DFT results

We ran r2SCAN+U+rVV10 on monoclinic Co(H2PO4)2·2H2O in P21/c, #14 and found that its constant-volume specific heat (Cv, 298 K) is 0.884 J/(g K).
When tetragonal InAlP2 in P-4m2, #115 is calculated with r2SCAN meta-GGA, the constant-volume specific heat (Cv, 298 K) is 0.423 J/(g K).